{"formula": "Ca3Sc3Sn2TaO14", "sg": "P321", "xc": "r2SCAN meta-GGA", "electron band mass [m_0]": 0.58}
{"formula": "LaAlP2O6", "sg": "R-3m", "xc": "DFT (PBEsol)", "remark": "doubtful", "electron band mass [m_0]": 6.49}
{"formula": "Ba3Sc2Bi4", "sg": "C2/m", "case": "-0.75% biaxial strain parallel to (100)", "xc": "r2SCAN meta-GGA", "electron band mass [m_0]": 1.58}
{"formula": "BeS", "sg": "P-3m1", "xc": "M06-SX", "electron band mass [m_0]": 0.51}
{"formula": "B1 ZnO", "case": "uniaxial strain ∥ [111]: -1.5%, transverse dimensions constant", "xc": "PBEsol+D3(BJ)", "electron band mass [m_0]": 0.20, "expt.": "unstrained ZnO (phase not stated): electron mass 0.24 m_e (single crystal, bare mass, magnetic field perpendicular to c, cyclotron resonance)"}
{"formula": "COSe", "sg": "R3m", "xc": "DFT-LDA", "electron band mass [m_0]": 1.12}
{"formula": "ZnSiO3", "sg": "R32", "xc": "r2SCAN meta-GGA", "electron band mass [m_0]": 0.34}
{"formula": "SrGeF", "sg": "R-3m", "xc": "TASK", "electron band mass [m_0]": 0.11}
{"formula": "InAl3P3Sb", "sg": "Pmm2", "case": "+2% uniaxial strain along [001]", "xc": "rev-vdW-DF2", "remark": "doubtful", "electron band mass [m_0]": 0.17}
{"formula": "Zn4SeTe2S", "sg": "Cm", "case": "+1.6% uniaxial strain parallel to [001]", "xc": "SG4", "electron band mass [m_0]": 0.11}
{"formula": "PbSrAsSbO6", "sg": "F-43m", "xc": "r2SCAN meta-GGA", "electron band mass [m_0]": 0.25}
{"formula": "Na2AlH5", "sg": "P4/mmm", "case": "+3.6% biaxial strain parallel to (110)", "xc": "AM05", "electron band mass [m_0]": 0.43}
{"formula": "Ba2Al3GaSe8", "sg": "Pm", "xc": "DFT (PBEsol)", "electron band mass [m_0]": 0.50}
{"formula": "MgSc2HfO6", "sg": "R3", "xc": "DFT (PBEsol)", "remark": "doubtful", "electron band mass [m_0]": 2.28}
{"formula": "NaLuTe2", "sg": "P63/mmc", "xc": "r2SCAN+SOC", "electron band mass [m_0]": 0.46}
{"formula": "TaS2H", "sg": "R3m", "xc": "r2SCAN+D3(BJ)", "electron band mass [m_0]": 0.66}